compound	symmetry	case	method	remark	result	experimental value
Hf3Pb	Pm-3m, no. 221	-	HSE06	without LO-TO splitting	top zone-centre optical mode 134 cm⁻¹	-
MgAg2Zn3	P6/mmm	on the lattice of MgPd2Zn3	PBEsol	-	computed band gap E_g 0.0 eV	-
CuPb2As3	Cc, no. 9	biaxially strained by +1.5% in the (010) plane	PET-MAD-S 1.6 (machine-learned potential)	-	atomic volume 28 Å^3/atom	-
Ag2GeS3	Cmc21, no. 36	-	AM05	doubtful: it includes the strain energy of another functional's geometry	formation enthalpy -0.2 eV/atom	formation enthalpy = -198 kJ/mol (298 K, EMF)
K2PdS3	C2/m, no. 12	-	HSE06	-	ρ 3.314 g/cm³; average nearest-neighbour interatomic distance 2.623 Å; a-axis lattice constant 6.756 Å; unit-cell edge length b 11.77 Å; c 7.492 Å; lattice angle β of the conventional cell 109.1 deg	-
Al7P2As3Sb2	R3m, no. 160	-	PET-MAD-S 1.6 (machine-learned potential)	-	bulk modulus 65 GPa	-
ordered CdBeS1.5Se0.5	Amm2, no. 38	-	r²SCAN	-	formation enthalpy -0.9 eV/atom	-
HfZr4Zn3	P4/mmm, no. 123	-	PBEsol	-	a-axis lattice constant 3.136 Å; c 15.41 Å; ρ 8.105 g/cm³; average nearest-neighbour interatomic distance 2.907 Å	-